HISS run on Y3NbRu4 (P4/mmm), point defect Ni_Ru (8-fold site), substituted fraction x = 1/16 finished: density of states within about 0.4 eV of the Fermi level = 0.297 states/eV per atom
hybrid DFT (HSE06) run on Pb3Sn2S4Se(100) surface (I4mm), 8.3 Å thin film finished: calculated band gap = 1.31 eV